Simulation summary

[r2SCAN+SOC] D0a Cu₃Ti: calculated electronic band gap = 0.00 eV
[rev-vdW-DF2] NbSeS (space group P3m1), 1 + 1 superlattice: volume = 20.2 A^3/atom
[DFT-PBEsol] α-TiCr₂: Poisson's ratio from the Hill-averaged bulk and shear moduli = 0.337, polycrystalline longitudinal sound velocity = 7.027 km/s, v_t (polycrystal) = 3.482 km/s, Debye temperature (elastic) = 495.2 K
[DFT-r2SCAN] Hf3Zr3Pt4Ni2 (space group P-1), 2 + 2 superlattice: volume = 18.1 A^3/atom
[mBJ] tetragonal RbAgCdSe₂ (space group I4̄m2, #119): electron effective mass m* = 0.28 mₑ
[DFT (LDA)] trigonal HfSeTe (space group P3̄m1, #164): density of electronic states g(E) within roughly 0.4 eV on either side of the Fermi level = 0.236 states/eV per atom
[DFT-PBEsol] Cu6SiGe (space group P21/m), 2 + 2 superlattice: volume = 12.0 A^3/atom
[SCAN] ω-Ta: density of electronic states g(E) within roughly 0.4 eV on either side of the Fermi level = 0.975 states/eV per atom
[HSE06+D3] Te2As2S, sheet: E_vac − E_CBM = 3.79 eV
[DFT-r2SCAN] hexagonal TaRuSi (space group P6̄m2, #187): enthalpy of formation = -0.54 eV per atom
[mBEEF] cubic HfNi₄Hg (space group F4̄3m, #216): calculated electronic band gap = 0.00 eV
[DFT-r2SCAN] orthorhombic LaSc₃As₂P₂ (space group Cmm2, #35), periodic 2/2 multilayer (remark: doubtful: differences from other cells or methods may come from unequal k-meshes, smearings or other settings): density of electronic states g(E) within roughly 0.4 eV on either side of the Fermi level = 0.110 states/eV per atom
[r2SCAN-L] AgCu2InBi2 (space group P-4m2): volume = 22.7 A^3/atom
[SCAN] tetragonal LaPdGe₂Si (space group I4mm, #107) (remark: doubtful: it includes the strain energy of another functional's geometry): enthalpy of formation = -0.78 eV per atom
[DFT-PBEsol] orthorhombic Hf₂ZrScNb₄ (space group Cmm2, #35), periodic 2/2 multilayer: volume = 19.6 A^3/atom
[DFT-HSE06] CoSi (space group C2/m): density of electronic states g(E) within roughly 0.4 eV on either side of the Fermi level = 0.299 states/eV per atom
[DFT-PBEsol] BaSrAg4Al2 (space group C2/m), 2 + 2 superlattice: density of electronic states g(E) within roughly 0.4 eV on either side of the Fermi level = 0.556 states/eV per atom
[DFT-r2SCAN] MoCoIr2 (space group P4/mmm): density of electronic states g(E) within roughly 0.4 eV on either side of the Fermi level = 0.928 states/eV per atom
[HSE12s] tetragonal Mg₂RuAg (space group P4/mmm, #123): calculated electronic band gap = 0.00 eV
[DFT-r2SCAN] AmOBr (space group P4/nmm): net magnetic moment μ = 2.00 μB/atom
[r2SCAN+D3(BJ)] Y4AlGaSn4 (space group Pmmn), 2 + 2 superlattice (remark: doubtful: it includes the strain energy of another functional's geometry): enthalpy of formation = -0.70 eV per atom
[TPSS] hexagonal close-packed Sn: density of electronic states g(E) within roughly 0.4 eV on either side of the Fermi level = 0.538 states/eV per atom
[DFT-r2SCAN] tetragonal TiIr₂Cu (space group P4/mmm, #123): enthalpy of formation = -0.57 eV per atom
[DFT-r2SCAN] SrCaIr2O6 (space group C2/m), 2 + 2 superlattice: average distance from Ca to its 8 nearest neighbors = 2.461 Å, average distance from Sr to its 8 nearest neighbors = 2.541 Å
[DFT-PBEsol] tetragonal TaMnNi₂ (space group I4/mmm, #139): enthalpy of formation = -0.22 eV per atom
[OFR2] tetragonal Y₂ScGaC (space group P4/mmm, #123): density of electronic states g(E) within roughly 0.4 eV on either side of the Fermi level = 0.328 states/eV per atom
[DFT-PBEsol] tetragonal TaFe₂Ni₂Zn (space group P4̄m2, #115), periodic 2/2 multilayer: Hill-averaged shear modulus G_H = 89.13 GPa, E_Hill = 235.1 GPa, Poisson's ratio from the Hill-averaged bulk and shear moduli = 0.319, polycrystalline longitudinal sound velocity = 5.506 km/s, v_t (polycrystal) = 2.840 km/s, Debye temperature (elastic) = 414.6 K
[DFT-r2SCAN] tetragonal Ba₈PbGeP₂ (space group P4/mmm, #123), periodic 1/1 multilayer: density = 4.746 g/cm^3, ⟨d_NN⟩ = 3.404 Å, length of lattice vector a = 5.632 Å, c = 15.89 Å, average distance from Ge to its 8 nearest neighbors = 3.451 Å, average distance from Pb to its 8 nearest neighbors = 3.567 Å
[DFT (LDA)] rhombohedral Hf₂GaC (space group R3m, #160) (remark: doubtful: it includes the strain energy of another functional's geometry): enthalpy of formation = -0.78 eV per atom
[DFT-HSE06] monoclinic Cu₂C₂N₂SeS (space group Pc, #7), periodic 2/2 multilayer: enthalpy of formation = 0.16 eV per atom
[DFT-HSE06] CsRbCd2Sb2 (space group P4mm): incompressibility = 18 GPa
[DFT-r2SCAN] monoclinic MgMnW₂O₈ (space group P2, #3), periodic 1/1 multilayer (remark: not the ground state; doubtful): orientationally averaged effective hole mass (harmonic average) = 2.310 mₑ